First-principles data

| compound | method | remark | shortest distance to an Mo atom at the most stable adsorption site [Å] | adatom z coordinate at its ground-state site, with the clean surface's topmost atom at z = 0 [Å] | Bader charge at the lowest-energy site [e] | absolute Hirshfeld spin moment of the adatom at its most stable site [Bohr magnetons] |
|---|---|---|---|---|---|---|
| single Ir adatom on monolayer MoS2 under 3% of biaxial tension | r2SCAN+rVV10 | - | 2.23 | -0.03 | -0.08 | 0.26 |
| a single Ti adatom on Mo(211) | r2SCAN+rVV10 | the slab's magnetism may be an artefact | 2.52 | 1.21 | 0.81 | 0.72 |